Simulation summary

[ωB97X-D3(BJ)] SiH3F + BH3 → SiH4 + BH2F (gas-phase ligand exchange): entropy of activation at 298 K with respect to the free reactants (singlet channel, 1 bar standard state) = -132.7 J/(mol K), ΔE_ZPE (singlet TS minus separated reactants) = 14.4 kJ mol⁻¹
[rev-vdW-DF2//r²SCAN+rVV10] hydroxylated α-cristobalite SiO2(101) with 4.9 single silanols per nm², reaction O-Zr(MeCp)2(OMe)* + O3 → O-Zr(MeCp)(OMe)(MeCpO3)* (oxidant's insertion; following O-H* + Zr(MeCp)2Me(OMe) → O-Zr(MeCp)2(OMe)* + CH4; the grafted Zr is bonded to one O of the surface), periodic surface cell, 1.63 nm² (remark: not checked against measurements): reactant adsorption energy (negative if bound) = -0.65 eV, energy of reaction, from isolated reactants to product = -0.88 eV, ΔE_rxn from the separated reactants to the product, at the most favourable site found = -0.97 eV
[DLPNO-CCSD(T)/CBS//B3LYP-D4 plus ωB97M-V/SMD solvation] Si–N bond-breaking reaction between HF and Si(NH2)2(OH)-NHSiH3 (silicon nitride in the cluster approximation) under aqueous conditions, explicit solvation by 2 further H2O, 1 mol dm⁻³ etchant, by an associative mechanism (remark: this method missed its lab check; probably overstates the barrier, as another protonated group would leave first; a deeper minimum may come first, from which it would be higher; ωB97M-V's Si-N barriers are far below those from measured etch rates): activation free energy at 25 °C (largest rise from the reactants or any earlier minimum) = 53.3 kJ mol⁻¹, common logarithm of the transition-state theory (TST) rate per bond per second in 1 molar etchant at 25 °C = 3.5
[r²SCAN on HSE06 geometries] β-silicon nitride, Hf_Si–O_i complex, charge -1, spin 1/2, about C1 symmetry, nucleus: Si with 4 N at 1.70 to 1.74 Å, 2.98 Å from the atom with the most spin (remark: this charge is never the stable one; the isotropic part lacks core polarization): ²⁹Si Fermi contact term = 17.6 MHz, anisotropic ²⁹Si hyperfine constant b (A∥ = a + 2b) = -0.95 MHz
[rev-vdW-DF2] pristine Mo(110), band of the antisymmetric C-H stretch of CH3 bonded to Si (2 modes per cell) at the reacting site after the step SiHMe3 → SiMe3* + H*, supercell cross-section 1.1 nm² (remark: the product may have lower forms): average length of the bonds undergoing the stretching vibration = 1.102 Å
[rev-vdW-DF2] BF2 adsorbed on Rh(100): q_Bader(ads) = -0.09 e, adsorption-induced work function change at a coverage of one adsorbate per 1.16 nm² = 0.35 eV, highest-frequency harmonic mode of the adsorbate = 1171 cm^-1
[RPBE at r²SCAN's lattice] rutile (titanium dioxide), Ga_Ti–H_i complex, charge 0, C1 symmetry, local vibrational mode: the highest of 2, mainly a stretch of O-H (remark: the perfect host has unstable modes in r2SCAN): harmonic wavenumber = 3456 cm^-1
[rev-vdW-DF2] cyclo[CH2CHCHCHCHCH] coadsorbed with 11.8 preadsorbed O atoms per nm² on Ru(10-15), cell cross-section 1.35 nm^2 (remark: this method missed its lab check on clean surfaces; an adsorbed state may be short-lived; the search may have missed a lower arrangement of the layer): formation energy (reference species: CH4(g), H2(g)) = 5.93 eV, change in E_ads with respect to the pristine surface (positive = less strongly bound) = 2.20 eV
[ωB97X-D3(BJ)] protonolysis reaction Pt(NH2)3F3(g) + NH3(g) → Pt(NH2)4F2(g) + HF(g): separation between the H and N atoms of the second reactant's reacting bond = 1.01 Å, MBO of the reacting H–N bond in reactant 2 = 1.00
[r2SCAN] interstitial O near the interface of orthorhombic Hf0.5Zr0.5O2(100) on amorphous Al2O3, 4.1 Å into the amorphous Al2O3 from interface 1, bonded to 3 Al at charge 0, bonded to 3 Al at charge -2 (remark: one site in one model; the defect moves or rebonds away from this site; the same calculation in HSE06 missed its lab check): trap level Et(0/-2) referenced to EV of orthorhombic Hf0.5Zr0.5O2 = 1.44 eV
[r²SCAN+rVV10//rev-vdW-DF2] C2H5-precovered (5.7 nm⁻²), Al-terminated Al3Ti(110) with adsorbed TiI4, cell cross-section 1.4 nm^2 (remark: the same calculation in rev-vdW-DF2 missed its lab check on clean surfaces; may include the slab's own magnetism; it binds differently on the clean surface): change in E_ads with respect to the pristine surface (positive = less strongly bound) = 2.17 eV
[ωB97M-V/SMD//B3LYP-D4] aqueous-phase reaction of OH⁻ with SiF3-SiH2OH (Si cluster model) that breaks the Si-Si bond, explicit solvation by 3 further H2O, 1 mol dm⁻³ etchant, by an associative mechanism (remark: this method missed its lab check): gas-phase electronic component of the free-energy barrier at 25 °C = 102.5 kJ mol⁻¹, continuum solvation contribution to ΔG‡ at 25 °C = -13.3 kJ mol⁻¹, ZPE correction to the activation free energy at 25 °C = -0.8 kJ mol⁻¹, thermal enthalpy part of the Gibbs energy barrier at 25 °C = -5.2 kJ mol⁻¹, entropy term (-TΔS) of the free energy barrier at 25 °C = 11.4 kJ mol⁻¹
[HSE06 on r²SCAN+rVV10 geometries] arsenic-substituted GaN in the wurtzite structure at an anion-site concentration of 4.17%, fully relaxed Ga48N46As2 supercell (remark: this method missed its lab check): calculated electronic band gap (counting any defect levels) = 2.58 eV
[r²SCAN+rVV10 with HSE06 band edges] ordered AlSb0.5As0.5 (space group #115), O_As, ordered alloy (remark: this method missed its lab check on levels): zero-phonon line energy E_ZPL for capture of a hole by the defect with charge -1 = 0.67 eV, Franck–Condon shift for hole capture at charge -1 = 0.37 eV, mean phonon energy of the q → q + 1 hole-capture transition with q = -1 = 17 meV, Huang–Rhys factor (lower bound) for hole capture in the -1 charge state = 21.8, classical activation barrier to radiationless hole capture at a centre of charge -1 = 0.06 eV
[LAK on r²SCAN geometries] amorphous 2:3:1 indium-gallium-zinc oxide, Ga atom (bonded to 5 O; 3.90 Å from the defect) at interstitial H (charge -1; as H on metal; nearest metals Ga at 1.6 Å, Ga at 2.3 Å, Ga at 2.5 Å, Ga at 2.7 Å and Ga at 3.0 Å) (remark: such values missed their lab check; a learned potential made the glass; usually not the lowest form at this charge): ⁷¹Ga quadrupole coupling C_Q (eQV_zz/h) = -11.3 MHz
[r2SCAN] amorphous ternary oxide containing gallium and zinc in a mole ratio of 1 to 1, Zn atom (neighbours O at 1.87, 1.96 and 1.96 Å; nearest metal Zn at 2.91 Å; 2.21 Å from the defect) at an O vacancy holding one H (charge 0; as H on metal; the missing O was bonded to 2 Ga and 2 Zn; nearest metals Ga at 1.7 Å, Ga at 1.9 Å, Zn at 2.2 Å, Zn at 2.4 Å and Zn at 3.5 Å) (remark: a learned potential made the glass; this form is never the stable one in HSE06): integrated s spin density within the atom's PAW sphere = 0.013 electrons, p spin population ρp inside the atom's PAW sphere = 0.023 electrons, net spin of d character in the atom's projector augmented-wave sphere = 0.020 electrons